DFT results

| formula | symmetry | system | functional | remark | electron effective mass [m_e] |
|---|---|---|---|---|---|
| KNaH2Te2 | Pm | - | revPBE | - | 0.31 |
| HfSeS | P-3m1 | (0001) plane strained biaxially by +3% | optB88-vdW | - | 0.73 |
| zirconium diselenide (ZrSe2) | - | 2D sheet | PBE | - | 0.37 |
| ordered Pb4CdS2.5Te2.5 | Cm | +1% strain applied along the [100] axis | PBE | - | 0.27 |
| SnBiSbTe4 | - | 2D sheet | WC | - | 0.10 |
| ordered Ga0.25Al0.75N | Cc | - | PBEsol | doubtful | 0.38 |
| Mn2SnMoO7 | Cm | - | PBE | - | 1.64 |
| InGaN2 | P3m1 | on the lattice of InScN2 | r2SCAN | - | 0.04 |